DFT results

## murdochite-type Ni6MnO8 (Fm-3m)
r2SCAN+U results
bulk modulus: 185 GPa

## La₃OSc (Pm3̄m)
the RPA on formation and cohesion (on r2SCAN's orbitals) results
E_f (RPA): -1.19 eV/atom

## O₆Sc₃Y (Ia3̄)
hybrid DFT (HSE06) results
formation energy: -3.70 eV/atom

## TiPdSi (Pnma), (001) surface
learned potential, on a structure that it relaxed and DFT didn't results
CO adsorption energy E_ads by machine-learned force field (MLFF-optimised geometry, not re-optimised with DFT): -1.40 eV

## Bi₁₅O₂₄Y(010) (Pm)
r2SCAN+rVV10 results
remark: may be polar
surface energy σ: 0.69 J/m^2

## HoIr₂Zr₃ (Fd3̄m)
DFT (r2SCAN) results
density ρ: 10.71 g/cc
E_hull (compound itself excluded from the hull): 161 meV per atom
DOS at the Fermi level: 0.99 per eV per atom

## Co₃La₂O₉Sr (P1̄)
DFT (r2SCAN) results
density ρ: 6.75 g/cc
E_hull (compound itself excluded from the hull): 25 meV per atom
E_coh per atom: 5.66 eV/atom

## GdKNaO₅Ta (P4/nmm)
DFT (r2SCAN) results
remark: the magnetic order is undecided
magnetic moment: 0.78 Bohr magnetons per atom